| Crystal | Symmetry | Theory | Intrinsic σ/τ along c at 300 K [×10¹⁸ per Ω m s] | Intrinsic σ/τ along c at 600 K [×10¹⁸ per Ω m s] | Intrinsic σ/τ along c at 900 K [×10¹⁸ per Ω m s] |
|---|---|---|---|---|---|
| calcium digermanide | P-3m1 | HSE06 with spin–orbit coupling | 70 | 64 | 60 |